Computed values

When substitutional Si on the Se site (SiSe) in Ge₄SeS₃ (space group #2) (alloy with an ordered atomic arrangement) is calculated with r2SCAN+rVV10, the N_unpaired (q = +4) is 0.0, the N_unpaired (q = +2) is 0.0, the N_unpaired (q = +1) is 1, the N_unpaired (q = 0) is 0.0, the N_unpaired (q = -2) is 0.0 and the local magnetic moment on the Si atom in charge state +1, within its PAW sphere is 0.05 Bohr magnetons. We ran r2SCAN molecular dynamics on one impact of a neutral 25 eV Ar atom on H-terminated Si(100)-(2×1) with 6.8 H per nm² replaced by Cl (normal incidence, impact parameters 1.95 Å to Cl (1.9 Å above the surface) and 1.23 Å to Si (2.5 Å below), slab at 0 K, depth measured from the topmost host atom, positive inward) (remark: one trajectory, not a mean) and found that its projectile's kinetic energy 670.3 fs into the simulation is 0.85 eV. When substitutional C on the O site (CO) in polar orthorhombic hafnia (space group #29) (charge +2, at a 4-fold site of O, C1 symmetry, local vibrational mode: the 2nd highest of 2, an asymmetric O-C-Hf stretch) is calculated with HSE06 at r2SCAN's lattice (remark: its lab check passed, but had no case like this; may lie within the host's longitudinal optical band), the vibrational frequency in the harmonic approximation is 867 1/cm. We ran rev-vdW-DF2 with HSE06 band edges on substitutional Bi on the Ge site (BiGe) in cristobalite-like germanium diselenide (space group #122) (chemical potentials referenced to the elemental phases) (remark: not converged with the cell's size; not checked against measurements) and found that its formation energy with the Fermi level at midgap is 0.83 eV and its equilibrium charge state for a mid-gap Fermi level is -1 e. When a loss peak (mostly the O-H stretch of hydrogen-bonded OH bonded to Si; the higher in wavenumber of 2 such) in the infrared difference spectrum (after less before, reacting groups only, field normal to the surface, 20 cm-1 line width) of the step Hf-O-H* + TiCl4 → Hf-O-TiCl3* + HCl (earlier: HfCl4 binds at O-H and loses Cl as HCl, then H2O replaces the grafted group's Cl with OH, releasing HCl (three times)) on hydroxylated α-cristobalite SiO₂(101) (single silanols, 4.9 OH/nm²) (1.6 nm² per periodic cell) is calculated with r2SCAN+rVV10 (remark: such values missed their lab check in r2SCAN+rVV10; the product may have lower forms), the vibrational frequency in the harmonic approximation is 3359 1/cm. When Si₂H₆* dissociation to SiH₃SiH₂* + H* over Si-precovered, Si-terminated NbSi₂(101̄2) (13.7 adatoms/nm²) (slab cell with a surface area of 1.53 nm²) is calculated with r2SCAN+rVV10//rev-vdW-DF2 (remark: not checked against measurements; the layer has a lower arrangement that the search missed), the energy of reaction with all species adsorbed separately is -1.12 eV. We ran PBEsol on rescaled r2SCAN geometries on an interstitial Ar atom (Arᵢ) in rhodium silicide (space group #62) (a further low-energy defect structure, host Si dislodged to an off-lattice position by Ar taking its site, 6 Rh and 1 Si around the Ar atom, which lies 0.51 Å from the closest ideal Si site) (remark: not checked against measurements; the small cell strains the interstitial, raising its energy) and found that its relative energy E_rel with respect to the site most favoured by r2SCAN (Ar with 4 Rh and 3 Si neighbours, host Si pushed off its lattice site, no zero-point correction) is 0.44 eV. We ran DD-RSH-CAM on substitutional F on the O site (FO) in body-centered tetragonal niobium dioxide (space group #88) (occupying 16f with 3 Nb neighbours at an average 2.08 Å) (remark: this charge state isn't settled) and found that its shortest F–Nb separation, defect charge -1 is 2.16 Å and its displacement of F from the lattice site in charge state -1 is 0.08 Å. When the third transition state in the aqueous cleavage of the Hf-O bond of Hf(OH)3-OTi(OH)3 (a cluster model of doped or mixed HfO2) by HCl (3 further explicit waters, etchant at 1 mol/L, its parts already together, a path on which the metal first binds the new group; at this point: Hf-O breaks) is calculated with B3LYP-D4/C-PCM, the distance between the central Hf and the leaving O is 2.804 Å and the magnitude of the imaginary frequency ν‡ is 70 1/cm. When the H-loss step SiH₂Br* → SiHBr* + H* on the ScSi(010) slab (Sc/Si-terminated, bulk cell edges c < a < b) is calculated with rev-vdW-DF2 (remark: this method missed its lab check; a bond is so stretched that an adsorbate may be little more than its pieces; the saddle has no imaginary mode on a rigid slab; the top lies below the separated reactants or products), the E_TS − E_IS, with the adsorbed reactant as initial state is 0.58 eV. We ran transition-state theory on PBEsol on a single Zn adatom at a close-packed step of Ta(110) (remark: the same calculation in r2SCAN+rVV10 missed its lab check on barriers; the prefactor is assumed, and may be tenfold off) and found that its step-down rate per path via exchange with a step-edge atom at 25 °C is 0.0013 s⁻¹, its step-down rate per path via exchange with a step-edge atom at 100 °C is 1.3 s⁻¹, its step-down rate per path via exchange with a step-edge atom at 250 °C is 3700 s⁻¹ and its step-down rate per path via exchange with a step-edge atom at 400 °C is 300000 s⁻¹. When a Ga atom (bonded to 4 O; 3.74 Å from the defect) at interstitial H (charge -1; as a hydroxyl; nearest metals Zn at 2.6 Å, In at 2.7 Å, Ga at 3.4 Å, Ga at 3.5 Å and Zn at 3.6 Å) in low-density amorphous InGaZnO₄ (5.24 g/cm³) is calculated with LAK on r2SCAN geometries (remark: such values missed their lab check; a learned potential made the glass; metals trap two of the electrons, and in HSE06 such forms are almost never as stable as charge +1; includes a lasting rearrangement of the glass; the sign means little, as η is near 1), the C_Q(⁷¹Ga) is 14.4 MHz.